## AlGa₂Sc₂As₅ [I4̄m2]
PET-OMAD-S (machine-learned potential) results
formation energy: -0.49 eV/atom

## LuPd [Cmcm], on the lattice of YPd
DFT (PBEsol) results
lowest optical phonon at the zone centre (negative if imaginary): 81.97 cm⁻¹

## ScTi3 [Cmcm]
hybrid DFT (HSE06) results
density of states within about 0.2 eV of the Fermi level: 0.521 states/eV per atom

## Zn₂Hg₂CdSe₅ [I4̄m2], (001) biaxial strain, ε = +2%
DFT (r2SCAN) results
lattice constant a: 4.277 Å
lattice constant c: 29.33 Å
density: 6.431 g/cm³
mean distance to the nearest neighbour: 2.575 Å
shortest distance from Hg to its first shell of neighbours: 2.670 Å
longest distance from Hg to its first shell of neighbours: 2.671 Å